Calculated properties

A15 V3Au in Pm-3n, Fe substituting for Au, 1 in 8; v2-sregTM; density of states within about 0.4 eV of the Fermi energy: 1.319 states/eV per atom
Ti4NiAgAl6 in Imm2; PBEsol; density of states within about 0.4 eV of the Fermi energy: 0.690 states/eV per atom
Ta5WCN5 in Pm; WC; density of states within about 0.4 eV of the Fermi energy: 0.163 states/eV per atom
Mg3Zn4S2Se5 in R3m, Sb at the S position (SbS) (next to 4 Zn), 1 in 6; PBEsol; calculated max. energy gap near EF: 0.979 eV; calculated gap between the highest occupied and lowest unoccupied levels: 0.000 eV
In3Ga4Sb7 in I-4m2, neutral Sb vacancy (VSb) (site 3 of 4), 28-atom cell; PBEsol; calculated gap between the highest occupied and lowest unoccupied levels: 0.000 eV
TiTaN in P3m1, Zr substituting for Ti, 16.7% Zr; r2SCAN; a-axis length: 3.050 Å; lattice constant c: 4.880 Å; doped-site bond distance d_avg, averaged over the 3 nearest neighbours: 2.212 Å; ΔV/V (per-atom volumes): 2.510 %
InAl3PAs3 in R3m, Ti substituting for In, 1 in 4; r2SCAN; a-axis length: 4.040 Å; lattice constant c: 39.71 Å; doped-site bond distance d_avg, averaged over the 4 nearest neighbours: 2.454 Å; ΔV/V (per-atom volumes): -0.791 %
Y3PtPd2Sn3 in P31m; vdW-DF2; density of states within about 0.4 eV of the Fermi energy: 0.398 states/eV per atom
Y5Te, (110) film, about 13 Å thick, with Sc for the outermost Y; PBEsol; ⟨dNN⟩: 3.174 Å; out-of-plane distance between the outermost atoms: 11.07 Å; separation between a replacement atom and the closest atom in the rest of the thin film: 2.920 Å
HfTiSb in P4/nmm, neutral Hf-on-Sb antisite (HfSb), 24-atom cell, from the pure elements; LDA (remark: doubtful: it includes the strain energy of another functional's geometry); formation enthalpy: 3.41 eV
Au3Cu2 in I4/mmm, Li at the Cu position (LiCu), 1 in 10; HSE06; density of states within about 0.4 eV of the Fermi energy: 0.205 states/eV per atom
MoW2Pt6Cu3 in Cmmm; r2SCAN; formation enthalpy: -0.28 eV per atom
LaRhZn11 in P-1, neutral Zn vacancy (VZn) (next to 2 La, 1 Rh and 9 Zn), 26-atom cell, from the pure elements; SOGGA (remark: doubtful: it includes the strain energy of another functional's geometry); formation enthalpy: 1.30 eV
Pb2Sn4S3Se3 in P3m1, neutral S vacancy (VS) (site 2 of 3), 36-atom cell, from the pure elements; SOGGA (remark: doubtful: it includes the strain energy of another functional's geometry); formation enthalpy: 2.09 eV
Pr2NBi in P4/nmm; PBEsol; net spin moment: 0.99 μB/atom
wurtzite-stannite Cu2ZnGeS4 in Pmn21, Ca substituting for Cu, 1 in 8; r2SCAN; a-axis length: 7.513 Å; cell length b: 6.651 Å; lattice constant c: 6.208 Å; doped-site bond distance d_avg, averaged over the 4 nearest neighbours: 2.661 Å; ΔV/V (per-atom volumes): 4.632 %